Computed values

r2SCAN+rVV10 gives the reaction C2H2(g) → C2H2* (addition to dangling bonds; one C atom bonds to each site) at the two atoms of one dimer (bare Si and bare Si) on otherwise Cl-covered Si(001)-2×1 (2.36 nm² cell) (remark: this method missed its lab check on barriers) an E<sub>act</sub> (adsorbed reactants → TS) of 0.03 eV, a transition state energy E<sub>TS</sub> referenced to the non-interacting reactants of -0.78 eV and a reverse barrier height of 2.52 eV.
B3LYP-D4/C-PCM with 12 explicit outer waters gives aqueous [TeO2(C6H4O2)(OH)2]²⁻ (octahedral, singlet, ligand bound by 2 phenolic O; ligand, in any protonation state: catecholate) a ⟨r(Te–O_phenolic)⟩ of 2.072 angstrom, a mean Te–oxo bond distance of 1.880 angstrom, an average Te–O(hydroxide) bond length of 2.010 angstrom, a count of donated hydrogen bonds to outer-sphere water of 2 and a number of H-bonds accepted from outer-shell waters of 8.
DFT (r2SCAN) predicts that the v<sub>N</sub>–Ge<sub>Al</sub> pair in AlN (aluminum nitride) (charge -2, atom: Ge with 3 N at 2.34 to 2.86 Å and 4 Al at 2.36 to 2.89 Å, part of the defect) has a Ge Bader charge q (ground state) of -1.48 e.
CCSD(T)//ωB97X-D3(BJ) gives the gas-phase formation of RuF4I and HF from RuF5 and HI by protonolysis (remark: the same calculation in ωB97M-V missed its lab check on activation energies; its basis overbinds saddles with such heavy atoms, so the barrier is probably too low) an activation enthalpy ΔH‡ at 298 K (quartet pathway, relative to isolated reactants) of -62.1 kJ/mol.
hybrid DFT (HSE06) predicts that the O<sub>i</sub>–Ti<sub>Si</sub> pair in 4H-silicon carbide (space group P6<sub>3</sub>mc) (4H, Si(k) site, q = -1, S = 1/2, approx. Cs symmetry) (remark: this charge is never the stable one; sensitive to the k-mesh) has a combined contribution of all carbon atoms to the net spin magnetisation of 0.17 electrons, a combined contribution of all oxygen atoms to the net spin magnetisation of 0.01 electrons, a combined contribution of all silicon atoms to the net spin magnetisation of 0.35 electrons and a combined contribution of all titanium atoms to the net spin magnetisation of 0.47 electrons.
r2SCAN ΔSCF on r2SCAN+rVV10 geometries predicts that a surface Pt atom (bonded to 9 Pt, and to Cl of the adsorbate; level with the adsorbate-free surface's top heavy atom; one of 6 alike) beside the adsorbed product of the step WCl4* → WCl3* + Cl* (earlier: WCl5 dissociates at its bond to Cl) on pristine platinum (111) substrate (adsorption density 0.94 nm⁻²) (remark: its lab check passed, but had no case like this; the program warned about the relaxation's electronic state; the product may have lower forms) has a Pt 4f7/2 BE (vs. E<sub>F</sub>, one-point calibration to experiment) of 70.94 eV, a Pt 4f7/2 binding energy shift relative to the substrate peak of -0.12 eV, a Pt 4f7/2 CLS in the initial-state approximation, relative to the substrate peak of -0.21 eV and a Pt 4f7/2 final-state shift vs. the substrate line of 0.09 eV.
rev-vdW-DF2 gives an ordered monolayer of the carboxylic acid C13H10O2 (R-COOH → RCOO* + ½ H2, R = biphenyl-4-yl) on pristine (111) facet of Ag (remark: this kind of calculation missed its lab check) a surface coverage that minimizes the energy per molecule (out of 3.47, 3.97 and 4.63) of 4.63 molecules/nm².
HSE06 on r2SCAN geometries predicts that an O atom (bonded to 1 In and 2 Ga; 3.11 Å from the defect) at interstitial H (charge -1; as a hydroxyl; nearest metals Ga at 2.2 Å, Ga at 2.7 Å, Ga at 2.7 Å, Ga at 2.8 Å and In at 3.0 Å) in a-In–Ga–Zn–O with cation ratio In:Ga:Zn = 1:4:1 (remark: such values missed their lab check; a learned potential made the glass; metals trap two of the electrons, and in HSE06 such forms are almost never as stable as charge +1; includes a lasting rearrangement of the glass) has a ¹⁷O quadrupole coupling constant (C_Q) of 4.83 MHz.
r2SCAN+rVV10 predicts that a top In atom (originally bonded to 6 F) carrying 2 N2H4 on (01-12) facet of InF<sub>3</sub> (A = 1.17 nm² per surface cell) (remark: a state may be metastable) has a Bader charge on In of 2.08 e, a Σq_Bader over the ligands of 0.54 e, an outward shift of the In atom of 1.33 angstrom, a smallest bond length linking the indium atom to the surface of 2.11 angstrom and a number of remaining In–surface bonds of 3.
DFT (PBEsol) predicts that wurtzite AlN with Zr on 6.25% of the cation sites and compensating vacancies on 2.08% of the cation sites ((0001) film at 0% biaxial strain, one quasi-random Al44Zr3N48 cell, uniform polarization reversal through the layered hexagonal structure) (remark: not checked against measurements) has a polarization reversal barrier of 292.4 meV per formula unit, a relative energy of the reversed state (initial state = 0, dopants not redistributed) of 0.2 meV per formula unit and a c-axis spontaneous polarization, half the polarization change on switching of 124.2 μC/cm2.
PBEsol ΔSCF on HSE06 geometries gives an O atom (bonded to 2 Si at 1.62 to 1.64 Å with an angle of 144°; 4.1 Å from the defect's centre; 0.6 Å into the amorphous SiO2 from the interface) at a Si vacancy with added H (charge 0; spin moment 1 μB; 3.0 Å into the Si from the interface) in a stack of SiO2 on Si(001) (model 3) (remark: atoms' shifts narrowly missed their lab check; one small model of the interface; atoms move off their sites) an initial-state term of ΔE<sub>B</sub>(O 1s) relative to the same atom in the defect-free model of 0.07 eV and a final-state contribution to the O 1s core-level shift relative to the same atom without the defect of -0.05 eV.
r2SCAN+rVV10 predicts that a shorted capacitor of wurtzite Al0.67Sc0.33N (0001) between Ru(0001) electrodes (8 cation planes thick, ordered alloy with zigzag chains of the rarer cation, hcp Ru strained to fit the film, abrupt single-domain model, with 1/3 N added for each outermost cation at its top interface, at the bottom electrode) (remark: this method missed its lab check; includes any change in the interface's bonding) has an n-type Schottky barrier for P away from the electrode relative to P toward it of -0.29 eV and an effective screening length of the metal–ferroelectric interface of -0.012 angstrom.
LAK on r2SCAN geometries gives an H atom (of a hydroxyl; nearest O at 1.027 and 1.48 Å; its O has Ga at 1.87 Å (which has 4 O), Zn at 2.01 Å (4 O), Zn at 2.19 Å (5 O)) at interstitial H (charge -1; as a hydroxyl; nearest metals Ga at 2.4 Å, Zn at 2.5 Å, Zn at 2.5 Å, Ga at 2.6 Å and Ga at 2.7 Å) in amorphous gallium zinc oxide with an atomic Ga:Zn ratio of 5:1 (remark: such values missed their lab check, which had only other elements; a learned potential made the glass; metals trap two of the electrons; includes a lasting rearrangement of the glass) a ²H quadrupole coupling constant C_Q of 0.130 MHz and a quadrupolar asymmetry of 0.06.
PBEsol + Landauer transport gives Co at the Σ9 symmetric tilt GB in fcc Ir with boundary plane (114) and tilt axis [1-10] (on Ir sites, solute coverage 3.19 atoms/nm²) (remark: the same calculation in r2SCAN missed its lab check on pure metals' clean boundaries; a lower structure may exist; the functionals differ widely on the added resistance; what a magnetic solute adds depends strongly on the functional; may not be converged) a ΔRA relative to the clean boundary of 0.019 fΩ m², an area-normalized resistance of 0.562 fΩ m², a ⟨R⟩, average electron reflection probability of 53.7 % and a Landauer conductance per unit cross-sectional area of 0.9553 ×10¹⁵ S/m².
harmonic transition-state theory on r2SCAN+rVV10//rev-vdW-DF2 gives SiH<sub>3</sub>N(CH<sub>3</sub>)<sub>2</sub>* dissociation into SiH<sub>2</sub>N(CH<sub>3</sub>)<sub>2</sub>* and H* on Si-terminated CoSi<sub>2</sub>(111) with 5.4 preadsorbed Co atoms per nm² (lateral cell area: 1.12 nm²) (remark: the same calculation in rev-vdW-DF2 missed its lab check on clean surfaces' barriers; may include the slab's own magnetism; no saddle was found on the path; may be too fast, as any rise to the separated fragments isn't counted) a log10 γ at 300 °C, γ = reaction probability per gas-surface collision of 0.0.
HSE06 on r2SCAN geometries predicts that an H on metal at an O vacancy holding one H (charge +1) in amorphous Ga-Zn oxide (Ga:Zn = 1:5) (remark: such values missed their lab check, which had only other elements; a learned potential made the glass; some sites include a lasting rearrangement of the glass) has a mean ²H abs(C_Q), 4 sites bonded to 3 Zn of 0.046 MHz.
DFT (r2SCAN) predicts that Si_Ga at the Ga core of the 90° Shockley partial dislocation in GaSb (gallium antimonide) (space group F-43m) (Burgers vector 1/6⟨112⟩, line along ⟨110⟩, glide plane (111), core structure: glide set, with the double-period reconstruction, one defect per 17.3 Å of line) (remark: this method missed its lab check in Si; includes the potential of a charged line, which depends on the cell) has a segregation energy to the dislocation with E<sub>F</sub> at VBM + 0.07 eV, sign chosen so that positive means attraction of 0.55 eV and a segregation energy to the dislocation with E<sub>F</sub> at VBM + 0.37 eV, sign chosen so that positive means attraction of 0.55 eV.
hybrid DFT (HSE06) predicts that the P<sub>In</sub>–Cd<sub>In</sub> pair in InP (indium phosphide) (lowest-energy structure taken separately for each charge) has an E(+/0) - E<sub>VBM</sub> of 1.22 eV, a dε(+1/0)/dP, referenced to the VBM of 25 meV/GPa and a d[E<sub>C</sub> − ε(+1/0)]/dP of 64 meV/GPa.
DFT (r2SCAN) gives an O atom (bonded to 1 In and 3 Zn; 3.21 Å from the defect) at an O vacancy (charge +2; the missing O was bonded to 2 In and 2 Zn; nearest metals Zn at 2.0 Å, In at 2.4 Å, Zn at 2.6 Å, In at 2.9 Å and Zn at 3.3 Å) in amorphous indium zinc oxide with an atomic In:Zn ratio of 1:5 (remark: not checked against measurements; a learned potential made the glass; without the cell's charged background, about 0.2 eV higher per unit of positive charge; with the core hole its sign may differ) an initial-state O 1s core-level binding energy shift relative to the O average in the defect-free film of -0.03 eV and an initial-state O 1s core-level binding energy shift relative to the same atom in the defect-free structure of -0.05 eV.
DFT (r2SCAN) gives Pd at the Mo(110)/α-quartz SiO<sub>2</sub>(0001) coincidence interface with O-terminated SiO<sub>2</sub> (energetically preferred interstitial site, solute coverage of one atom per 1.19 nm², surface unit cells matched 17:6, relative rotation 4.7°, -0.9% and -4.3% strain on SiO<sub>2</sub>) (remark: not checked against measurements; an idealized interface, with no sites tried inside the SiO2; the partner has distorted) a segregation energy relative to a substitutional site in bulk Mo (negative = favorable segregation) of -1.71 eV.
CCSD(T)//ωB97X-D3(BJ) predicts that the formation of Si(CH<sub>3</sub>)<sub>3</sub> and NH<sub>3</sub> from SiH(CH<sub>3</sub>)<sub>3</sub> and NH<sub>2</sub> via gas-phase abstraction has a reaction enthalpy ΔH<sub>r</sub> (298 K) of -51.2 kJ/mol.
rev-vdW-DF2 predicts that an ordered monolayer of the amine C6H7N (R-NH2 → RNH2*, R = phenyl) on pristine (100) facet of Cu (2-molecule cell, 3.94 molecules/nm²) (remark: this kind of calculation missed its lab check; not every molecule is bonded to the surface) has a monolayer thickness (top atom of the uncoated surface to top atom of the molecules, excluding H) of 5.6 angstrom.
hybrid DFT (HSE06) gives an N vacancy near the interface of Si<sub>3</sub>N<sub>4</sub> on the polar faces of GaN (Si<sub>3</sub>N<sub>4</sub>/GaN interface #2 (N-polar, (000-1)), 3.7 Å on the amorphous Si<sub>3</sub>N<sub>4</sub> side, bonded to 3 Si) (remark: one site in one model; includes a wider rearrangement of the stack; the carrier is trapped on other atoms nearby; not converged with the cell's size; this method missed its lab check) a 0/-1 CTL referenced to the VBM of amorphous Si<sub>3</sub>N<sub>4</sub> of 1.30 eV and an E<sub>CBM</sub>(a-Si<sub>3</sub>N<sub>4</sub>) − ε(0/-1) of 3.14 eV.
rev-vdW-DF2//r2SCAN+rVV10 gives the reaction NH2* → NH* + H* (decomposition of an adsorbed fragment; the group's H moves to a surface C atom that is bonded to its site) at two bonded surface atoms (C-NH2 and bare C) on otherwise H-covered diamond(110) (1.07 nm² cell) (remark: not checked against measurements) a ΔE of -0.01 eV.
B3LYP-D4/C-PCM gives the aqueous cleavage of the Sn-O bond of Sn(OH)3-OSn(OH)3 (a cluster model of SnO2) by acid hydrolysis with H3O⁺ (2 further explicit waters, etchant at 1 mol/L, hydrolysis) (remark: this method missed its lab check; rough, as its top isn't a saddle; the metal has fewer neighbors than in many solids, so may react far more easily than its film; the metal may hold too few waters; ωB97M-V's barriers on metals are below measured ones; forms with a further bridge, which can be much lower, were left out) a free energy rise between the two structures that determine the ωB97M-V barrier (25 °C) of 37.4 kJ/mol.
r2SCAN+rVV10 gives the reaction O-H* + SiCl4 → O-SiCl3* + HCl (first ligand exchange) on chlorinated α-Al2O3(0001), with 5.1 terminal Cl and 5.1 bridging OH per nm² (1.37 nm² cell) a zero-point energy correction to the activation barrier from the adsorbed state of 0.00 eV, a ΔZPE‡ relative to the separated reactants of 0.01 eV, a vibrational zero-point contribution to the adsorption energy ΔE<sub>ads</sub> in the pre-reaction complex of 0.01 eV and a ΔZPVE from isolated reactants to isolated products of -0.13 eV.
harmonic transition-state theory on optB88-vdW//rev-vdW-DF2 gives the reaction CH2OH* → HCHO* + H* on Al-terminated D023-ZrAl3(110) (remark: the same calculation in rev-vdW-DF2 missed its lab check on barriers) a log10 of the forward rate coefficient in s⁻¹ at 200 °C of 5.5, a log10 of the forward rate coefficient in s⁻¹ at 300 °C of 6.7, a log10 of the forward rate coefficient in s⁻¹ at 400 °C of 7.6 and a log10 of the reverse rate constant in s⁻¹ at 300 °C, per site at unit coverages of 1.6.
DFT (PBEsol) gives wurtzite GaN with 16.7% Zn and 16.7% Hf on the cation sublattice ((0001) film with ε<sub>xx</sub> = ε<sub>yy</sub> = 0% in the film plane, one Ga<sub>32</sub>Zn<sub>8</sub>Hf<sub>8</sub>N<sub>48</sub> SQS supercell, all dipoles reversed together via the layered hexagonal structure) (remark: not checked against measurements) a polarization reversal barrier of 353.1 meV per formula unit, a relative energy of the reversed state (initial state = 0, dopants not redistributed) of -3.9 meV per formula unit and a c-axis spontaneous polarization, half the polarization change on switching of 123.2 μC/cm2.
r2SCAN + dilute-defect thermodynamics predicts that one excess Zr atom in AlZr (space group Cmcm) (occupying an Al site after displacing its Al atom) (remark: not checked against measurements; may depend on the cell's size) has a low-temperature effective formation energy at exact stoichiometry of 3.65 eV.
HISS predicts that oxygen interstitial (O_i) in low-density amorphous InGaZnO<sub>4</sub>, density 5.53 g/cc (at a site where it rests at charge 0 as a peroxide ion, with O bonded to Zn at 2.06 Å, Ga at 2.28 Å, In at 2.38 Å, and O bonded to Zn at 2.01 Å, In at 2.19 Å) (remark: a learned potential made the glass; not checked against measurements, and a related check on crystals missed; a single hole may be bound too weakly; one site in one model) has an E<sub>CBM</sub> - E(0/-) of 1.47 eV, an E<sub>CBM</sub> - E(-/2-) of 1.11 eV, an E(0/-) - E<sub>VBM</sub> of 2.10 eV and an E(-/2-) - E<sub>VBM</sub> of 2.46 eV.
RPBE//r2SCAN+rVV10 gives the etch step O3(g) → O (on 1 Se) + O2 (near the surface, with no covalent bond to it) (O3 breaking its O-O bond) on single-layer WSe<sub>2</sub> (A = 1.51 nm² per surface cell) (remark: not checked against measurements; a spin crossing wasn't calculated; its electronic state is in doubt) an E<sub>a</sub>,rev of 1.55 eV.
hybrid DFT (HSE06) gives vanadium at the Al position in α-aluminum fluoride a d<sub>NN</sub>(V–F) at q = +2 of 1.76 angstrom, an off-centre displacement of the V atom at charge +2 of 0.00 angstrom, a d<sub>NN</sub>(V–F) at q = +1 of 1.81 angstrom, an off-centre displacement of the V atom at charge +1 of 0.00 angstrom, a d<sub>NN</sub>(V–F) at q = 0 of 1.91 angstrom and an off-centre displacement of the V atom at charge 0 of 0.00 angstrom.